First-principles data

| compound | space group | system | functional | result |
|---|---|---|---|---|
| PRhSe | P2<sub>1</sub>3 | - | r²SCAN | thermal-expansion term (dE_g/dT)_TE at 300 K -0.08 meV/K; zero-point lattice expansion (ZPLE) contribution to the band gap ZPR -17 meV; band gap shift at 300 K due to zero-point and thermal lattice expansion -31 meV |
| Fe<sub>3</sub>O<sub>8</sub>RhZn<sub>2</sub> | R-3m | - | r²SCAN+U | max. phonon frequency 657 1/cm; mean vibrational frequency 359 1/cm; Debye temperature from the mean phonon frequency 688 K; widest phononic band gap 0 1/cm; zero-point vibrational energy 66.7 meV/atom; c<sub>v</sub> at 298 K 0.505 kJ/(kg K) |
| Cu<sub>3</sub>SeTe<sub>3</sub>V | R3m | at 600 kelvin | r²SCAN | lattice thermal conductivity along the a axis 2.7 W/m·K; κ<sub>L</sub>,b 2.7 W/m·K; lattice thermal conductivity κ<sub>l</sub> in the c direction 2.8 W/m·K |
| O<sub>4</sub>SnZr | I-4m2 | - | r²SCAN | wavenumber ν̃ of the most intense IR line 522 1/cm; maximum IR mode intensity 3572 km/mol; ΣI_IR 6171 km/mol; highest infrared-active longitudinal optical mode frequency 770 1/cm |